Computed values

Within r²SCAN, the (111) orthorhombic MnFeCoNiB4 surface (Pmm2, No. 25) is found to have a surface formation energy of 2.0 J m-2.
Within r2SCAN+rVV10, the (3-50) triclinic Be2B3C2N7 surface (P1, No. 1) (remark: may be polar) is found to have a surface formation energy of 3.0 J m-2.
the (02-21) L1₁-ordered PtCu surface was studied in r²SCAN, where its surface formation energy equals 1.9 J m-2.
the (001) tetragonal Rh2Ga9 surface (I4/m, No. 87) was studied in r²SCAN, where its surface formation energy equals 0.6 J m-2.
the (001) orthorhombic Cs2(NO3)Cl surface (Pnma, No. 62) was studied in r2SCAN+rVV10, where its surface formation energy equals 0.2 J m-2.
Within r2SCAN+rVV10, the (103) tetragonal TlPb2Br5 surface (I4/mcm, No. 140) is found to have a surface formation energy of 0.3 J m-2.
Within r²SCAN, the (01-12) trigonal AgZn7Al4 surface (P-3m1, No. 164) is found to have a surface formation energy of 0.8 J m-2.
Within r2SCAN+rVV10, the (20-1) surface of GeSiH3 (C2/m) is found to have a surface formation energy of 0.1 J m-2.
Within PBEsol, the (061) surface of TaW2B (Cmcm) is found to have a surface formation energy of 3.8 J m-2.
the (101) monoclinic Gd3AlTa4O12 surface (Pm, No. 6) was studied in r²SCAN (remark: may be polar), where its surface formation energy equals 1.5 J m-2.
Within r²SCAN, the (001) surface of Ba4Pd2Ge (I-42d) (remark: may be polar) is found to have a surface formation energy of 0.5 J m-2.
Within r²SCAN, the (011) orthorhombic TlAgZn2As2S6 surface (I222, No. 23) is found to have a surface formation energy of 0.4 J m-2.
Within PBEsol, the (11-20) surface of Li3Hg5Bi (P-62m) is found to have a surface formation energy of 0.5 J m-2.
the (101) tetragonal AlTa8IO25 surface (I-4, No. 82) was studied in r²SCAN, where its surface formation energy equals 0.8 J m-2.
Within r²SCAN, the (301) surface of Co8Sn (I4/mmm) is found to have a surface formation energy of 1.8 J m-2.
Within r²SCAN, the (10-13) hexagonal V2MoN3 surface (P-6m2, No. 187) is found to have a surface formation energy of 2.7 J m-2.